Calculated properties

Ru(0001) (clean), band of the skeletal bend at N bonded to two C, Ru and Ta (mixed with the skeletal bend at Ta bonded to four N and three Ru; the lower in wavenumber of 2 such; 3 modes per cell) at the reacting site after the step Ta(NMe2)5 → Ta(NMe2)4* + NMe2*, cell area 1.0 nm² | DFT-PBEsol (remark: such values missed their lab check in r2SCAN+rVV10; another conformer than in r2SCAN+rVV10; the product may have lower forms) | harmonic wavenumber (intensity-weighted mean): 469 cm-1
zinc-blende Ge$_{0.5}$Si$_{0.5}$, cobalt-on-germanium substitution, ordered approximant, 1×10²⁶ neutral defects/m³, unpaired electrons per defect: 1 | PBEsol (partly with r2SCAN force constants) + T-matrix and Boltzmann transport (remark: the same calculation in r2SCAN missed its lab check; leaves out scattering by the defect's spin or reorientation; rough, as its electronic state depends on the k-points; the real, disordered material conducts heat much less well) | lattice thermal conductivity at 300 K (with only the defect's mass change): 104 W/(m K) | lattice thermal conductivity at 300 K (with only the defect's force-constant change): 31.5 W/(m K)
elementary step (CH$_{3}$)$_{3}$CNH$_{2}$* → CH$_{3}$C(CH$_{2}$)(CH$_{3}$)NH$_{2}$* + H* on F-covered Mo(110) with 10.7 preadsorbed F atoms per nm², surface cell area 1.12 nm² | RPBE//rev-vdW-DF2 (remark: the layer rearranges into a higher form than its reference, and a lower one may exist; the layer has a lower arrangement that the search missed) | activation barrier from the adsorbed reactant: 1.46 eV
zircon (ZrSiO$_{4}$), defect pair of a lanthanum-on-zirconium substitution and interstitial hydrogen, charge 0, C1 symmetry, local vibrational mode: the 2nd highest of 4, a bend or wag of H across its bond to O | DFT-r2SCAN | share of the mode's kinetic energy (on the defect's H): 0.90 | share of the mode's kinetic energy (on an O 0.99 Å from the defect's H): 0.05 | share of the mode's kinetic energy (on a nearby Si): 0.02 | angle of the motion from the c axis (for the defect's H): 63 degrees
amorphous TiSi2O6, one H2O molecule, at one cell's bottleneck, in a ring of 1 Ti, 5 Si and 6 O atoms, centred 1.7 Å from the nearest atom of the undisturbed glass, closest contact H to O 1.68 Å | rev-vdW-DF2 on r2SCAN+rVV10 geometries (remark: not checked against measurements; a learned potential made the glass) | barrier to permeation (highest point of the easiest path through the glass, relative to the free gas): 0.37 eV | barrier to diffusion (highest point of the easiest path through the glass, relative to the lowest site): 1.19 eV
ferroelectric orthorhombic HfO$_{2}$, defect pair of a titanium-on-hafnium substitution and interstitial hydrogen, charge -3, spin 1, about C1 symmetry, nucleus: O with 3 Hf at 2.11 to 2.18 Å and 1 Ti at 2.18 Å, 2.18 Å from the atom with the most spin | r2SCAN on HSE06 geometries (remark: the electron may be partly the host's own) | quadrupole coupling eQVzz/h of ¹⁷O: -1.43 MHz | net spin on the atom (in its Voronoi cell): 0.030 electrons
oxygen vacancy near the interface between HfO$_{2}$ and Ga-terminated GaAs(001), 0.1 Å into the GaAs from interface 1, the upper cation-terminated (001) face of GaAs against HfO2, total charge +1, reaction: H in the O vacancy → the vacancy + H on a nearby anion | r2SCAN + transition-state theory with a kT/h prefactor (remark: one path at one site in one model; not checked against measurements) | log10 of the zero-point-corrected forward rate per second (at 125 °C): -5.0 | log10 of the zero-point-corrected forward rate per second (at 400 °C): 2.5 | log10 of the zero-point-corrected reverse rate per second (at 125 °C): 1.5 | log10 of the zero-point-corrected reverse rate per second (at 400 °C): 6.4
AlN(10-10) with one OH adsorbed at each top-layer Al site and one H at each top-layer N site, surface O atom (bonded to Al, and to Si of the adsorbate; level with the adsorbate-free surface's top heavy atom) beside the adsorbed product of the step O-H* + SiH3(NiPr2) → O-SiH3* + HNiPr2, surface coverage 1.08 nm⁻² | HSE06 ΔSCF on r2SCAN+rVV10 geometries (remark: its lab check passed, but had no case like this; the surface is metastable, as it has a lower form; the product may have lower forms) | core-level O 1s binding energy (from the vacuum level of the adsorbate-free surface, calibrated to one measured line): 536.01 eV
gas-phase dissociative ionization e⁻ + MgCl(NEt2) → MgCl + NEt2⁺ (rearranged) + 2 e⁻ | CCSD(T)//ωB97X-D3(BJ) (remark: not checked against measurements) | thermochemical threshold energy at 0 K: 8.24 eV
a-In-Ga-O (cation ratio In:Ga = 1:2), O atom (neighbours Ga at 1.84 Å (which has 5 O), Ga at 1.88 Å (5 O), In at 2.04 Å (5 O)), defect-free, melt-quenched sample 1, broadened by 1 eV, energy scale aligned to the experimental peak of ZnO | r2SCAN with a full core hole (remark: such values missed their lab check; a learned potential made the glass) | onset of the O K-edge absorption (where the cross-section reaches 0.25 Mb): 532.05 eV | centroid of the O K-edge absorption (over 528 to 548 eV): 539.23 eV | peak energy of the O K-edge absorption (1st of 3 peaks): 534.1 eV | peak energy of the O K-edge absorption (2nd of 3 peaks): 538.8 eV | peak energy of the O K-edge absorption (3rd of 3 peaks): 547.0 eV
cobalt silicide (CoSi) [No. 198], B20 structure, (001)[010] shear, other stresses relaxed | DFT-r2SCAN | volume change (at 16.4% shear strain): 1.1 % | volume change (at 17.5% shear strain): 1.3 % | volume change (at 21% shear strain): 1.5 %
Mg/Al(110) (single adatom) | transition-state theory on PBEsol with r2SCAN+rVV10's prefactor (remark: the same calculation in r2SCAN+rVV10 missed its lab check on barriers) | rate per path of hopping in the second easiest direction (25 °C): 4.1 s⁻¹ | rate per path of hopping in the second easiest direction (100 °C): 1100 s⁻¹ | rate per path of hopping in the second easiest direction (250 °C): 650000 s⁻¹ | rate per path of hopping in the second easiest direction (400 °C): 2.2e+07 s⁻¹